LiAlMo2N4 (Pnnm), (120) surface by r²SCAN (remark: may be polar) => surface energy per unit area 2.88 J/m^2
N6Si2Sr5 (C2/c, no. 15), (11-2) slab by r²SCAN => surface energy per unit area 0.91 J/m^2
Hf2OsSi2 (C2/m, no. 12), (20-1) slab by r²SCAN => surface energy per unit area 1.80 J/m^2
Ba4Ag3Si20 (R3c), (10-14) surface by r²SCAN => surface energy per unit area 0.91 J/m^2
HfIr2O12Sr4Ta (P-1, no. 2), (1-10) slab by r²SCAN => surface energy per unit area 1.40 J/m^2
AlCo3Zr2 (P6_3/mmc, no. 194), (10-13) slab by r²SCAN => surface energy per unit area 2.10 J/m^2
AlO6TaTi (P4_2nm, no. 102), (110) slab by r²SCAN => surface energy per unit area 0.93 J/m^2
BiInS3 (P2_1/m, no. 11), (20-1) slab by r2SCAN+rVV10 => surface energy per unit area 0.45 J/m^2
FeNiSi4 (P4/mmm), (101) surface, no spin by r²SCAN => surface energy per unit area 1.54 J/m^2
ordered ZrW1.25Mo0.75 (R-3m, no. 166), (01-15) slab by r²SCAN => surface energy per unit area 3.10 J/m^2
CaGa4La3 (Pmmn, no. 59), (001) slab, alternative termination by r2SCAN+rVV10 => surface energy per unit area 0.69 J/m^2
IrPt2Ti (P4/mmm, no. 123), (221) slab by r²SCAN => surface energy per unit area 2.50 J/m^2
silver tetraiodomercurate (Ag2HgI4) (P2/m, no. 10), (001) slab by r2SCAN+rVV10 => surface energy per unit area 0.11 J/m^2
CoCrO4Sc (P4_122, no. 91), (110) slab by r²SCAN (remark: may be polar) => surface energy per unit area 1.53 J/m^2
GaNiPr (P4/nmm, no. 129), (001) slab, nonmagnetic calculation by r²SCAN => surface energy per unit area 0.55 J/m^2
AlH2OsTh (P6_3/mmc, no. 194), (10-13) slab by r²SCAN => surface energy per unit area 1.39 J/m^2
Sc6UN8 (Fm-3m), (210) surface by r²SCAN => surface energy per unit area 1.64 J/m^2
Co2Nb2NiSi3Ti (P2_1/c, no. 14), (201) slab, nonmagnetic calculation by r²SCAN => surface energy per unit area 2.69 J/m^2
Be3Cu2Rh (P4/mmm, no. 123), (001) slab by r²SCAN => surface energy per unit area 1.67 J/m^2
Ba2O6TaTl (R-3, no. 148), (20-25) slab by r²SCAN (remark: may be polar) => surface energy per unit area 1.13 J/m^2
AlBeLiSe4Zn (Pc, no. 7), (010) slab by r2SCAN+rVV10 => surface energy per unit area 0.51 J/m^2
BaCuLiMg2P4Sr2 (P3, no. 143), (11-21) slab by r²SCAN => surface energy per unit area 0.70 J/m^2
Al4As6MgSi (P-42_1m, no. 113), (103) slab by r²SCAN => surface energy per unit area 0.81 J/m^2
GeOs5TaTi3 (P2_1/m, no. 11), (30-1) slab by r²SCAN => surface energy per unit area 2.65 J/m^2